{"compound": "(001)-oriented orthorhombic CuRu6Ta5 surface", "space_group": "Immm", "system": "6.6 Å thick layer", "method": "r2SCAN", "workfunction [eV]": 4.88}
{"compound": "(11-20)-oriented hexagonal GePt2Sr surface", "space_group": "P63/mmc", "system": "10.8 Å thick layer", "method": "v2-sregTM", "workfunction [eV]": 3.84}
{"compound": "(110)-oriented tetragonal Ag9Cu surface", "space_group": "P4/mmm", "system": "8.1 Å thick layer", "method": "PBEsol", "workfunction [eV]": 4.43}
{"compound": "(10-10)-oriented hexagonal AuInLu surface", "space_group": "P-62m", "system": "6.7 Å thick layer", "method": "r2SCAN", "workfunction [eV]": 3.81}
{"compound": "(11-20)-oriented trigonal AgAl4Cu surface", "space_group": "P3m1", "system": "4.2 Å thick layer", "method": "HISS", "remark": "doubtful: the cells may differ in a second way, such as a distortion that only some of them made, so their differences needn't come from the stated change", "workfunction [eV]": 4.25}
{"compound": "(110)-oriented monoclinic Mg3Ru2Y4 surface", "space_group": "P2/m", "system": "10.2 Å thick layer", "method": "r2SCAN", "workfunction [eV]": 3.14}
{"compound": "GaO4Ru", "system": "slab cut parallel to the (001) plane, ~8 Å slab cut parallel to {101} of the tetragonal parent structure, with Se occupying the outermost O sites", "method": "HSE06", "workfunction [eV]": 5.41}
{"compound": "(010)-oriented monoclinic CoGe2Zr2 surface", "space_group": "C2/m", "system": "3.9 Å thick layer", "method": "PBEsol", "workfunction [eV]": 4.36}
{"compound": "I6Li2Pd", "system": "Mg substitutional on Li in a sheet, site fraction 1/8", "method": "AM05", "remark": "doubtful: a missing or small moment may come from starting with too little spin, or none", "workfunction [eV]": 5.37}
{"compound": "NSZr4", "system": "slab cut parallel to the (110) plane, ~8 Å slab cut parallel to {100} of the tetragonal parent structure, with Te occupying the outermost S sites", "method": "vdW-DF-cx", "workfunction [eV]": 3.00}
{"compound": "Pt2NiSi4", "space_group": "R-3m", "system": "(10-11) surface, 9.7 Å film", "method": "PBEsol", "workfunction [eV]": 4.84}
{"compound": "AlCaCu2", "system": "slab cut parallel to the (11-20) plane, ~10 Å thick, outermost Al replaced by Si", "method": "r2SCAN", "workfunction [eV]": 3.63}